First-principles data

Formula & System & Functional & Isotropic ¹⁷O hyperfine coupling a [MHz] & Axial ¹⁷O hyperfine coupling b (A∥ = a + 2b) [MHz] & Quadrupole coupling eQVzz/h of ¹⁷O [MHz] & Net spin on the atom (in its Voronoi cell) [electrons] \\
\hline
low quartz (silicon(IV) oxide) & Hg replacing Si, charge -1, spin 1/2, about C2 symmetry, nucleus: O with 2 Si at 1.62 to 1.63 Å, 4.41 Å from the atom with the most spin, mean of 2 alike & DD-PBE0 on HSE06 geometries & -0.97 & -2.26 & -5.05 & 0.011 \\